Computed values

Compound & Theory & Result \\
\hline
Ge₄As₂Te₇ (0001) on a Sr₄P₂O (101) substrate & r2SCAN+rVV10 & interface separation energy 0.647 J/m^2; shortest interfacial contact distance 2.54 angstrom; interface dipole barrier 1.94 eV \\
YNi₂ (110) on a Mo₂C (010) substrate & r2SCAN+rVV10 & interface separation energy 4.13 J/m^2; shortest interfacial contact distance 1.88 angstrom; work function difference (YNi₂ minus Mo₂C) -0.396 eV \\
Pnma SnS(100) on F-43m CdTe(110) & r2SCAN+rVV10 & interface separation energy 0.247 J/m^2; shortest interfacial contact distance 3.52 angstrom; interface dipole barrier -0.129 eV \\
PtS₂ (0001) on a cubic CsPbBr₃ (100) substrate & r2SCAN+rVV10 & interface separation energy 0.301 J/m^2; shortest interfacial contact distance 3.30 angstrom; interface dipole barrier -0.0353 eV \\
Ni₃B (011) on a V₂AlC (0001) substrate, fit 2 & r2SCAN+rVV10 & interface separation energy 5.35 J/m^2; shortest interfacial contact distance 2.16 angstrom; work function difference (Ni₃B minus V₂AlC) 0.00571 eV \\
R-3c Ga2O3(01-12) on P42/nmc ZrO2(001) & r2SCAN+rVV10 & interface separation energy 2.36 J/m^2; shortest interfacial contact distance 1.91 angstrom; interface dipole barrier -0.506 eV \\
AlPO₄ (0001) on a hexagonal MoS₂ (0001) substrate & r2SCAN+rVV10 & interface separation energy 0.315 J/m^2; shortest interfacial contact distance 2.68 angstrom; interface dipole barrier 0.798 eV \\
NbTe₄ (100) on a Pd (110) substrate, fit 3 & r2SCAN+rVV10 & interface separation energy 2.48 J/m^2; shortest interfacial contact distance 2.57 angstrom; work function difference (NbTe₄ minus Pd) -0.140 eV \\